Calculated properties

Ca₂Ir₂GaSi (P4mm), neutral hydrogen in an interstitial position (Hᵢ), 24-atom supercell, elemental reference states
functional: LDA
remark: doubtful: it includes the strain energy of another functional's geometry
formation energy E_f: -0.62 eV

V₂S (P4/nmm), neutral sulfur on the vanadium site (S_V) (14-fold site), 24-atom host supercell, V-rich regime
functional: MACE-MPA-0 (machine-learned potential)
remark: doubtful: it includes the strain energy of another functional's geometry
formation energy E_f: 1.90 eV

BaAg₂SiSe₂Te₂ (C2), neutral vacancy on the silicon sublattice (V_Si), 32-atom supercell, elemental reference states
functional: BEEF-vdW
remark: doubtful: it includes the strain energy of another functional's geometry
formation energy E_f: 2.04 eV

Mo₂V₂S₃Te₅ (P3m1), neutral vacancy on the sulfur sublattice (v_S) (site 2 of 3), 36-atom supercell, elemental reference states
functional: r²SCAN+rVV10
formation energy E_f: 1.32 eV

Hf3ZrIn3 (P63/m), neutral Zr interstitial, 28-atom cell, from the pure elements
functional: r2SCAN
formation energy E_f: 4.02 eV

Zr4AuGa (P4/mcc), neutral Au interstitial, 24-atom cell, from the pure elements
functional: PBEsol
formation energy E_f: 1.90 eV

Ba2Pd6SiP (R-3m), neutral Pd vacancy, 30-atom cell, from the pure elements
functional: r2SCAN
formation energy E_f: 1.08 eV

Cs4HBr3 (Cmmm), neutral Br vacancy (site 1 of 2), 32-atom cell, from the pure elements
functional: r²SCAN+D3(BJ)-ATM
remark: doubtful: it includes the strain energy of another functional's geometry
formation energy E_f: 4.53 eV

La2CoCuO6 (R-3), neutral O interstitial, 40-atom cell, from the pure elements
functional: PBEsol
formation energy E_f: 1.70 eV

Y9In3O2 (P-3m1), neutral O vacancy, 28-atom cell, from the pure elements
functional: PBEsol
formation energy E_f: 6.47 eV

MgSe₂ (R3̄m), neutral vacancy on the magnesium sublattice (V_Mg), 24-atom host supercell, Se-rich regime
functional: PET-OMAD-S (machine-learned potential)
remark: doubtful: the cell's symmetry or starting geometry may have kept it from a lower structure
formation energy E_f: 1.19 eV

La₂Ir₃CuP₄ (P4̄m2), neutral boron in an interstitial position (Bᵢ), 30-atom supercell, elemental reference states
functional: PET-OMAD-S (machine-learned potential)
formation energy E_f: 1.30 eV